- SrCuBi [P-6m2]: r²SCAN density of states within about 0.2 eV of the Fermi level 0.220 states/eV per atom, mean Fermi velocity 3.719 10⁵ m/s
- (001)-oriented NbSi surface [P2_13], d_slab = 10.0 Å: HSE density of states within about 0.2 eV of the Fermi level 0.392 states/eV per atom
- BaMgAu2Al2 [P-3m1]: GGA-PBEsol density of states within about 0.2 eV of the Fermi level 0.461 states/eV per atom
- (110)-oriented Zr3Ti2Ag surface [P4/mmm], d_slab = 4.3 Å: HSE density of states within about 0.2 eV of the Fermi level 0.783 states/eV per atom